gas-phase reaction Ga(CH₃)₃ + HI → Ga(CH₃)₂I + CH₄ / PBE0-D3(BJ)//ωB97X-D3(BJ) / enthalpy of reaction at 298 K -162.7 kJ/mol
gas-phase reaction BiMe3 + H2O → BiMe2(OH) + CH4 / ωB97M-V//PBE0-D3(BJ) (remark: not checked against measurements) / reaction enthalpy at 298 K -36.8 kJ/mol / Gibbs energy change on reaction at 298 K and 1 bar -37 kJ/mol / Gibbs energy change on reaction at 500 K and 1 bar -38 kJ/mol / Gibbs energy change on reaction at 700 K and 1 bar -37 kJ/mol
gas-phase reaction Ge2H6 + HF → GeH3F + GeH4 / ωB97M(2)//PBE0-D3(BJ) (remark: not checked against measurements) / reaction enthalpy at 298 K -24.6 kJ/mol
gas-phase reaction HfCl₄ + N₂H₄ → Hf(NH₂NH)Cl₃ + HCl / PBE0-D3(BJ)//ωB97X-D3(BJ) (remark: the same calculation in ωB97M-V missed its lab check on transition metals' reaction enthalpies) / enthalpy of reaction at 298 K 21.8 kJ/mol
gas-phase reaction RhHBr2 → RhBr + HBr / CCSD(T)//PBE0-D3(BJ) (remark: not checked against measurements; a ground state's spin is unsure; spin-orbit coupling is treated only roughly) / reaction enthalpy at 298 K 137.7 kJ/mol
addition VOCl₃(g) + BH₃(g) → VH(BH₂O)Cl₃(g) / ωB97M-V//ωB97X-D3(BJ) (remark: not checked against measurements) / enthalpy of reaction at 298 K -33.1 kJ/mol / ΔG_rxn (100 °C, 1 bar) 12.6 kJ/mol / ΔG_rxn (200 °C, 1 bar) 25.4 kJ/mol / ΔG_rxn (300 °C, 1 bar) 38.1 kJ/mol / ΔG_rxn (400 °C, 1 bar) 50.7 kJ/mol
gas-phase reaction Rh(cod)Cp → RhCp + cod, cod: 1,5-cyclooctadiene / RPBE//PBE0-D3(BJ) (remark: not checked against measurements) / reaction enthalpy at 298 K 295.2 kJ/mol
gas-phase reaction cyclo[C(CHCH2)CHCHCHCHCH] → cyclo[C(CCH2)CHCHCHCHCH] + H / r2SCAN-D4//PBE0-D3(BJ) / reaction enthalpy at 298 K 402.0 kJ/mol
gas-phase reaction Al(CH3CH(CH3)O)(CH3)2 → AlH(CH3)2 + CH3C(CH3)O / ωB97M-V//PBE0-D3(BJ) (remark: this method missed its lab check) / reaction enthalpy at 298 K 188.5 kJ/mol
gas-phase CH₃OH activation by CuCl through oxidative addition to yield CuH(CH₃O)Cl / CCSD(T)//ωB97X-D3(BJ) (remark: the same calculation in ωB97M-V missed its lab check on transition metals' reaction enthalpies; a large T1 diagnostic; a species has a lower, rearranged form; a species is a high-lying triplet, not what would really form) / enthalpy of reaction at 298 K 232.6 kJ/mol
gas-phase reaction Al(N(CH3)2)2(MeCp) → Al(MeCp) + CH3N(CH3)N(CH3)CH3 / optB88-vdW//PBE0-D3(BJ) (remark: not checked against measurements) / reaction enthalpy at 298 K 251.5 kJ/mol
ligand redistribution ScBr₃(g) + AlI₃(g) → ScBr₂I(g) + AlBrI₂(g) / PW6B95-D3(BJ)//ωB97X-D3(BJ) (remark: not checked against measurements) / enthalpy of reaction at 298 K 3.2 kJ/mol
gas-phase reaction Cu(OtBu) → Cu(OH) + Me2C=CH2 / ωB97M-V//PBE0-D3(BJ) (remark: not checked against measurements) / reaction enthalpy at 298 K 58.3 kJ/mol / Gibbs energy change on reaction at 298 K and 1 bar 8 kJ/mol / Gibbs energy change on reaction at 500 K and 1 bar -28 kJ/mol / Gibbs energy change on reaction at 700 K and 1 bar -63 kJ/mol
gas-phase abstraction from ZnCl₂ by atomic hydrogen to form ZnCl and HCl / ωB97M-V//ωB97X-D3(BJ) / enthalpy of reaction at 298 K -3.2 kJ/mol / ΔG_rxn (100 °C, 1 bar) -19.2 kJ/mol / ΔG_rxn (200 °C, 1 bar) -23.4 kJ/mol / ΔG_rxn (300 °C, 1 bar) -27.4 kJ/mol / ΔG_rxn (400 °C, 1 bar) -31.2 kJ/mol
gas-phase reaction HfEt4 + H2O → HfEt3(OH) + C2H6 / ωB97M(2)//PBE0-D3(BJ) (remark: not checked against measurements) / reaction enthalpy at 298 K -199.1 kJ/mol
gas-phase reaction Si5H12 + HF → Si(SiH3)3F + SiH4 / ωB97M-V//PBE0-D3(BJ) (remark: not checked against measurements) / reaction enthalpy at 298 K -89.5 kJ/mol / Gibbs energy change on reaction at 298 K and 1 bar -91 kJ/mol / Gibbs energy change on reaction at 500 K and 1 bar -95 kJ/mol / Gibbs energy change on reaction at 700 K and 1 bar -98 kJ/mol
the gas-phase oxidative addition Ru(acac)2(CO) + NH3 → RuH(acac)2(NH2)(CO), acac: acetylacetonate / PW6B95-D3(BJ)//ωB97X-D3(BJ) (remark: the same calculation in ωB97M-V missed its lab check on transition metals' reaction enthalpies; a species has a lower, rearranged form; the path may end in a higher isomer of the product) / enthalpy of reaction at 298 K 129.9 kJ/mol
gas-phase abstraction from SiH₂I₂ by atomic hydrogen to form SiH₂I and HI / ωB97M-V//ωB97X-D3(BJ) / enthalpy of reaction at 298 K 8.4 kJ/mol / ΔG_rxn (100 °C, 1 bar) -10.1 kJ/mol / ΔG_rxn (200 °C, 1 bar) -15.0 kJ/mol / ΔG_rxn (300 °C, 1 bar) -19.7 kJ/mol / ΔG_rxn (400 °C, 1 bar) -24.2 kJ/mol
gas-phase reaction CoCl2(tmeda) + HF → CoFCl(tmeda) + HCl, tmeda: tetramethylethylenediamine / ωB97M(2)//PBE0-D3(BJ) (remark: not checked against measurements) / reaction enthalpy at 298 K 51.4 kJ/mol
gas-phase CH₄ activation by PtCl₂(CO)₂ through oxidative addition to yield PtH(CH₃)Cl₂(CO)₂ / ωB97M-V//ωB97X-D3(BJ) (remark: this method missed its lab check on transition metals' reaction enthalpies) / enthalpy of reaction at 298 K 135.1 kJ/mol / ΔG_rxn (100 °C, 1 bar) 179.2 kJ/mol / ΔG_rxn (200 °C, 1 bar) 191.6 kJ/mol / ΔG_rxn (300 °C, 1 bar) 203.9 kJ/mol / ΔG_rxn (400 °C, 1 bar) 216.0 kJ/mol
the gas-phase reaction SeH(NEt2) → SeH2 + EtN=CHMe / CCSD(T)//PBE0-D3(BJ) (remark: not checked against measurements) / reaction enthalpy at 298 K -0.9 kJ/mol
ligand redistribution SiH₃N(CH₃)₂(g) + AlI₃(g) → SiH₂IN(CH₃)₂(g) + AlHI₂(g) / ωB97M-V//ωB97X-D3(BJ) (remark: not checked against measurements) / enthalpy of reaction at 298 K 37.6 kJ/mol / ΔG_rxn (100 °C, 1 bar) 36.2 kJ/mol / ΔG_rxn (200 °C, 1 bar) 35.8 kJ/mol / ΔG_rxn (300 °C, 1 bar) 35.2 kJ/mol / ΔG_rxn (400 °C, 1 bar) 34.7 kJ/mol
vapor-phase conversion of RhCl(PF₃)₂ and CH₃ into Rh(PF₃)₂ and CH₃Cl by an abstraction mechanism / CCSD(T)//ωB97X-D3(BJ) (remark: the same calculation in ωB97M-V missed its lab check on transition metals' reaction enthalpies) / enthalpy of reaction at 298 K 21.5 kJ/mol
gas-phase reaction CH2NH → CH2N + H / CCSD(T)//PBE0-D3(BJ) / reaction enthalpy at 298 K 366.9 kJ/mol